Simulation summary

diamond (C), complex of substitutional Ge and substitutional Mg, most favourable atomic arrangement for each defect charge by DD-r2SCAN -> lowest principal value of the elastic dipole tensor for q = -1, EF = E_VBM (positive = expansive) 38.8 eV, intermediate principal value of the elastic dipole tensor (positive = expansive) for charge state -1, Fermi level at the VBM 63.4 eV, P1 in the -1 charge state for EF = Ev (elastic dipole principal values ordered P1 ≥ P2 ≥ P3, positive for dilatation of the crystal) 64.9 eV
GaN(0001) with three Cl for every four top Ga atoms, one impact of a neutral 35 eV Ar atom, normal incidence, aimed 0.1 Å from the highest atom (Cl), path passing 0.13 Å from Cl 2.1 Å above the top and 0.40 Å from Ga at the top, slab at 0 K, depth below the host's highest atom (negative above) by r2SCAN molecular dynamics (remark: one trajectory, not a mean) -> projectile–nearest-atom separation at 51.2 fs 2.96 Å, projectile–nearest-atom separation at 70.5 fs 3.17 Å, projectile–nearest-atom separation at 91.2 fs 3.26 Å, projectile–nearest-atom separation at 110.8 fs 3.42 Å, projectile–nearest-atom separation at 130.5 fs 3.78 Å
a-In–Ga–Zn–O with cation ratio In:Ga:Zn = 1:1:2, O atom (neighbours Zn at 1.96 Å (which has 4 O), In at 2.03 Å (4 O), In at 2.07 Å (5 O)), quenched structure 8, no defects by LAK ΔSCF on r2SCAN geometries (remark: not checked against measurements; a learned potential made the glass) -> O 1s BE shift vs. mean O BE of the defect-free film -0.32 eV
amorphous gallium zinc oxide with an atomic Ga:Zn ratio of 2:1, Ga atom (neighbours O at 1.84, 1.90, 2.04 and 2.18 Å; H at 1.55 Å; nearest metal Ga at 2.85 Å; 1.55 Å from the defect) at an O vacancy holding one H (charge -1; as H on metal; the missing O was bonded to 3 Ga; nearest metals Ga at 1.7 Å, Ga at 1.8 Å, Ga at 2.2 Å, Zn at 2.9 Å and Ga at 3.1 Å) by r2SCAN meta-GGA (remark: not checked against measurements; a learned potential made the glass; metals trap two of the electrons; without the cell's charged background, about 0.2 eV higher per unit of positive charge; with the core hole its sign may differ) -> Ga 1s binding energy shift without final-state effects, relative to the Ga average in the defect-free film -0.11 eV, Ga 1s binding energy shift in the initial-state approximation, relative to the same atom without the defect -0.28 eV